Calculated properties

La6SiSe3S2 (100) (space group No. 12), La2SeS-terminated, with La2SiSe beneath; r2SCAN+rVV10; outward displacement of the outermost Se atoms relative to the slab centre: 0.16 Å; outward displacement of the outermost S atoms relative to the slab centre: 0.04 Å
AuPO4 (space group C2/c), (11-1) surface, ending in O (out of PO2) over PO (out of PO2) and O; r2SCAN; outward displacement of the outermost O atoms relative to the slab centre: -0.84 Å
Sn2Cu2La3 (101) (space group No. 71), terminated by half a plane of La, with La and Sn beneath; r2SCAN; outward displacement of the outermost La atoms relative to the slab centre: -0.58 Å
WTa (100) (space group No. 227), terminated by half a plane of WTa, with WTa beneath; r2SCAN; outward displacement of the outermost Ta atoms relative to the slab centre: -0.17 Å; outward displacement of the outermost W atoms relative to the slab centre: -0.30 Å
zinc ultraphosphate (01-1) (space group No. 2), terminated by O (out of 3 O), with 2 O (out of 3 O) and O beneath; r2SCAN; outward displacement of the outermost O atoms relative to the slab centre: -0.09 Å
HfO2 (space group P42/nmc), (001) surface, ending in O over Hf; r2SCAN; outward displacement of the outermost O atoms relative to the slab centre: 0.02 Å
CaSc2S4 (space group Pnma), (100) surface, ending in Ca over S; r2SCAN; outward displacement of the outermost Ca atoms relative to the slab centre: -0.57 Å
Pb3Zr5Se (0001) (space group No. 193), terminated by half a plane of Zr2Se, with Zr3Pb3 beneath; r2SCAN; outward displacement of the outermost Zr atoms relative to the slab centre: -0.34 Å; outward displacement of the outermost Se atoms relative to the slab centre: 0.12 Å
vanadium(III) oxychloride (001) (space group No. 59), Cl-terminated, with V beneath; r2SCAN+U+rVV10; outward displacement of the outermost Cl atoms relative to the slab centre: 0.01 Å
Al2Bi2Ag2S3Cl8 (0001) (space group No. 190), Cl-terminated, with Al beneath; r2SCAN+rVV10; outward displacement of the outermost Cl atoms relative to the slab centre: 0.03 Å
Sn2TiO6 (100) (space group No. 136), terminated by 3 O, with TiSn2 beneath; r2SCAN; outward displacement of the outermost O atoms relative to the slab centre: 0.08 Å
Al2PdLa (010) (space group No. 63), La-terminated, with 2 Al beneath; r2SCAN; outward displacement of the outermost La atoms relative to the slab centre: -0.20 Å
NiPS (space group P213), (210) surface, ending in S (out of PS) over Ni, P (out of PS) and PS; r2SCAN; outward displacement of the outermost S atoms relative to the slab centre: -0.05 Å
rock-salt tin(II) telluride (100) (space group No. 225), SnTe-terminated, with SnTe beneath; r2SCAN+rVV10; outward displacement of the outermost Sn atoms relative to the slab centre: -0.16 Å; outward displacement of the outermost Te atoms relative to the slab centre: -0.05 Å
FeReP (100) (space group No. 62), P-terminated, with Fe beneath; r2SCAN; outward displacement of the outermost P atoms relative to the slab centre: -0.17 Å
C12H8Ag2N4 (100) (space group No. 15), terminated by half a plane of Ag, with N beneath; r2SCAN+rVV10; outward displacement of the outermost Ag atoms relative to the slab centre: -1.01 Å
Mo3W (110) (space group No. 123), Mo3W-terminated, with Mo3W beneath; r2SCAN; outward displacement of the outermost W atoms relative to the slab centre: -0.12 Å; outward displacement of the outermost Mo atoms relative to the slab centre: -0.08 Å
SnMoF5 (space group C2/c), (010) surface, ending in Sn over 2 F, F, 2 F and 2 Mo; r2SCAN+U; outward displacement of the outermost Sn atoms relative to the slab centre: -0.60 Å
VNb3S6 (0001) (space group No. 182), terminated by half a plane of V, with 3 S beneath; r2SCAN; outward displacement of the outermost V atoms relative to the slab centre: -0.17 Å
β-Gd2B4O9 (10-1), BO-terminated, with O beneath; r2SCAN; outward displacement of the outermost O atoms relative to the slab centre: -0.01 Å; outward displacement of the outermost B atoms relative to the slab centre: -0.31 Å
Fe6CrGe (101) (space group No. 123), terminated by half a plane of CrGe, with 2 Fe beneath; r2SCAN; outward displacement of the outermost Ge atoms relative to the slab centre: -0.13 Å; outward displacement of the outermost Cr atoms relative to the slab centre: -0.01 Å
cinnabar (mercury sulfide) (space group No. 154), (10-12)-oriented surface, S-terminated, with Hg beneath; r2SCAN+rVV10; outward displacement of the outermost S atoms relative to the slab centre: 0.66 Å
thallium gallium telluride (101) (space group No. 140), Te-terminated, with TlGa beneath; r2SCAN+rVV10; outward displacement of the outermost Te atoms relative to the slab centre: 0.20 Å
RhMgCa4 (110) (space group No. 15), Mg-terminated, with Ca beneath; r2SCAN; outward displacement of the outermost Mg atoms relative to the slab centre: 0.12 Å